Calculated properties

| Formula | Space group | System | Method | Remark | Surface energy [J/m²] |
|---|---|---|---|---|---|
| Zr3N4 | R-3m | (11-20) surface, 8.5 Å film | DFT (r2SCAN) | - | 2.2 |
| Ta3NbMo2 | P4/mmm | (110) surface, 6.8 Å film | PET-OMat-S (machine-learned potential) | - | 2.4 |
| V2CS(11-20) surface | R-3m, no. 166 | film thickness 7.6 Å | DFT (PBEsol) | - | 2.3 |
| InAlSb2(100) surface | P-4m2, no. 115 | film thickness 11.2 Å | DFT (PBEsol) | - | 0.5 |
| Sn5GeSe6 | C2/m | (010) surface, 6.2 Å film | WC | doubtful: it includes the strain energy of another functional's geometry | 0.6 |
| YPdAs(100) surface | Pnma, no. 62 | film thickness 10.4 Å | DFT (r2SCAN) | - | 1.5 |
| BaFeRhAs2(100) surface | I-4m2, no. 119 | film thickness 4.0 Å | DFT (PBEsol) | - | 1.1 |
| CaCu2Ge | P63/mmc | (10-10) surface, 10.7 Å film | r2SCAN+SOC | doubtful: it includes the strain energy of another functional's geometry | 1.3 |